Computed values

Compound & System & Functional & Remark & Quadrupole coupling C_Q of ¹⁷O [MHz] \\
\hline
amorphous phase of InGaZnO$_4$ (270 K/ps quench) & O atom (bonded to 1 In and 3 Zn; 2.69 Å from the defect) at an O vacancy holding two H (charge +2; as one H on metal and a hydroxyl; the missing O was bonded to 1 In, 1 Ga and 2 Zn; nearest metals Ga at 1.8 Å, In at 2.1 Å, Zn at 2.4 Å, Zn at 2.5 Å and In at 3.5 Å) & HSE06 on r2SCAN geometries & such values missed their lab check; a learned potential made the glass & 1.50 \\